* In-Zn-O in the amorphous phase (In:Zn at. ratio 1:3), O atom (bonded to 1 In and 3 Zn; 2.78 Å from the defect) at interstitial H (charge +1; as a hydroxyl; nearest metals Zn at 2.4 Å, Zn at 2.5 Å, Zn at 2.5 Å, Zn at 2.5 Å and In at 2.6 Å): DFT-r2SCAN (remark: not checked against measurements; a learned potential made the glass; without the cell's charged background, about 0.2 eV higher per unit of positive charge; with the core hole its sign may differ) initial-state contribution to the O 1s binding energy shift from the average over O atoms in the defect-free film -0.08 eV, initial-state contribution to the O 1s binding energy shift, referenced to the same atom with no defect present -0.05 eV
* Ga-Zn-O in the amorphous phase (Ga:Zn at. ratio 1:2), O atom (bonded to 1 Ga and 3 Zn; 2.87 Å from the defect) at interstitial H (charge -1; as H on metal; nearest metals Zn at 1.6 Å, Zn at 1.8 Å, Ga at 2.8 Å, Ga at 2.9 Å and Ga at 3.1 Å): DFT-r2SCAN (remark: not checked against measurements; a learned potential made the glass; usually not the lowest form at this charge; without the cell's charged background, about 0.2 eV higher per unit of positive charge; with the core hole its sign may differ) initial-state contribution to the O 1s binding energy shift from the average over O atoms in the defect-free film 0.03 eV, initial-state contribution to the O 1s binding energy shift, referenced to the same atom with no defect present -0.30 eV
* a-InGaZnO (In:Ga:Zn = 4:2:3), O atom (bonded to 1 In, 1 Ga and 1 Zn; 2.55 Å from the defect) at an O vacancy (charge +2; the missing O was bonded to 1 In, 1 Ga and 1 Zn; nearest metals Zn at 2.0 Å, Ga at 2.5 Å, In at 2.5 Å, Zn at 3.2 Å and Ga at 3.6 Å): DFT-r2SCAN (remark: not checked against measurements; a learned potential made the glass; without the cell's charged background, about 0.2 eV higher per unit of positive charge; with the core hole its sign may differ) initial-state contribution to the O 1s binding energy shift from the average over O atoms in the defect-free film 0.16 eV, initial-state contribution to the O 1s binding energy shift, referenced to the same atom with no defect present 0.40 eV
* a-InGaZnO (In:Ga:Zn = 2:2:1), O atom (bonded to 4 In; 2.82 Å from the defect) at interstitial H (charge -1; as H on metal; nearest metals Zn at 1.6 Å, In at 2.0 Å, In at 3.3 Å, Ga at 3.4 Å and In at 3.6 Å): DFT-r2SCAN (remark: not checked against measurements; a learned potential made the glass; usually not the lowest form at this charge; includes a lasting rearrangement of the glass; without the cell's charged background, about 0.2 eV higher per unit of positive charge; with the core hole its sign may differ) initial-state contribution to the O 1s binding energy shift from the average over O atoms in the defect-free film 0.23 eV, initial-state contribution to the O 1s binding energy shift, referenced to the same atom with no defect present -0.06 eV
* low-density amorphous InGaZnO₄ (5.24 g/cm³), O atom (bonded to 1 Ga and 2 Zn; 3.25 Å from the defect) at interstitial H (charge +1; as a hydroxyl; nearest metals Ga at 2.4 Å, Zn at 2.5 Å, Ga at 2.7 Å, Ga at 3.4 Å and Zn at 3.5 Å): DFT-r2SCAN (remark: not checked against measurements; a learned potential made the glass; without the cell's charged background, about 0.2 eV higher per unit of positive charge; with the core hole its sign may differ) initial-state contribution to the O 1s binding energy shift from the average over O atoms in the defect-free film 0.03 eV, initial-state contribution to the O 1s binding energy shift, referenced to the same atom with no defect present -0.01 eV
* In-Ga-O in the amorphous phase (In:Ga at. ratio 1:2), O atom (bonded to 2 In and 2 Ga; 3.72 Å from the defect) at interstitial H (charge -1; as H on metal; nearest metals In at 1.9 Å, In at 1.9 Å, Ga at 2.7 Å, Ga at 2.8 Å and Ga at 3.3 Å): DFT-r2SCAN (remark: not checked against measurements; a learned potential made the glass; usually not the lowest form at this charge; without the cell's charged background, about 0.2 eV higher per unit of positive charge; with the core hole its sign may differ) initial-state contribution to the O 1s binding energy shift from the average over O atoms in the defect-free film -0.07 eV, initial-state contribution to the O 1s binding energy shift, referenced to the same atom with no defect present -0.23 eV
* amorphous Ga-Zn oxide (Ga:Zn = 2:1), O atom (bonded to 2 Ga and 1 Zn; 2.56 Å from the defect) at an O vacancy (charge +2; the missing O was bonded to 3 Ga; nearest metals Ga at 2.4 Å, Ga at 2.5 Å, Ga at 2.6 Å, Ga at 2.8 Å and Zn at 3.0 Å): DFT-r2SCAN (remark: not checked against measurements; a learned potential made the glass; includes a lasting rearrangement of the glass; without the cell's charged background, about 0.2 eV higher per unit of positive charge; with the core hole its sign may differ) initial-state contribution to the O 1s binding energy shift from the average over O atoms in the defect-free film 0.25 eV, initial-state contribution to the O 1s binding energy shift, referenced to the same atom with no defect present 0.29 eV
* a-InGaZnO (In:Ga:Zn = 10:1:1), O atom (bonded to 2 In and 1 Ga; 3.44 Å from the defect) at an O vacancy holding two H (charge +2; as one H on metal and a hydroxyl; the missing O was bonded to 3 In; nearest metals In at 1.8 Å, In at 2.3 Å, In at 2.3 Å, In at 3.2 Å and In at 3.6 Å): DFT-r2SCAN (remark: not checked against measurements; a learned potential made the glass; without the cell's charged background, about 0.2 eV higher per unit of positive charge; with the core hole its sign may differ) initial-state contribution to the O 1s binding energy shift from the average over O atoms in the defect-free film -0.16 eV, initial-state contribution to the O 1s binding energy shift, referenced to the same atom with no defect present 0.04 eV
* a-InGaZnO (In:Ga:Zn = 1:3:2), O atom (bonded to 2 Ga and 1 Zn; 2.72 Å from the defect) at an O vacancy (charge 0; the missing O was bonded to 2 In, 1 Ga and 1 Zn; nearest metals In at 1.8 Å, In at 1.9 Å, Ga at 2.2 Å, Zn at 2.5 Å and Ga at 3.6 Å): DFT-r2SCAN (remark: not checked against measurements; a learned potential made the glass; with the core hole its sign may differ) initial-state contribution to the O 1s binding energy shift from the average over O atoms in the defect-free film -0.10 eV, initial-state contribution to the O 1s binding energy shift, referenced to the same atom with no defect present 0.22 eV
* amorphous In-Zn oxide (In:Zn = 5:1), O atom (bonded to 5 In; 3.96 Å from the defect) at interstitial H (charge +1; as a hydroxyl; nearest metals In at 2.6 Å, In at 2.7 Å, In at 2.7 Å, In at 2.8 Å and In at 3.0 Å): DFT-r2SCAN (remark: not checked against measurements; a learned potential made the glass; without the cell's charged background, about 0.2 eV higher per unit of positive charge; with the core hole its sign may differ) initial-state contribution to the O 1s binding energy shift from the average over O atoms in the defect-free film 0.05 eV, initial-state contribution to the O 1s binding energy shift, referenced to the same atom with no defect present 0.04 eV
* a-InGaZnO (In:Ga:Zn = 1:4:1), O atom (bonded to 2 In and 1 Ga; 3.39 Å from the defect) at interstitial H (charge -1; as H on metal; nearest metals Ga at 1.6 Å, Ga at 2.5 Å, In at 2.7 Å, Ga at 2.9 Å and Ga at 3.4 Å): DFT-r2SCAN (remark: not checked against measurements; a learned potential made the glass; usually not the lowest form at this charge; without the cell's charged background, about 0.2 eV higher per unit of positive charge; with the core hole its sign may differ) initial-state contribution to the O 1s binding energy shift from the average over O atoms in the defect-free film -0.54 eV, initial-state contribution to the O 1s binding energy shift, referenced to the same atom with no defect present -0.01 eV
* a-InGaZnO (In:Ga:Zn = 2:1:1), O atom (bonded to 1 In and 3 Zn; 3.12 Å from the defect) at an O vacancy (charge +2; the missing O was bonded to 2 In, 1 Ga and 1 Zn; nearest metals In at 2.1 Å, Zn at 2.4 Å, Ga at 2.4 Å, In at 2.7 Å and In at 3.5 Å): DFT-r2SCAN (remark: not checked against measurements; a learned potential made the glass; the structure isn't a minimum in HSE06; without the cell's charged background, about 0.2 eV higher per unit of positive charge; with the core hole its sign may differ) initial-state contribution to the O 1s binding energy shift from the average over O atoms in the defect-free film 0.43 eV, initial-state contribution to the O 1s binding energy shift, referenced to the same atom with no defect present 0.23 eV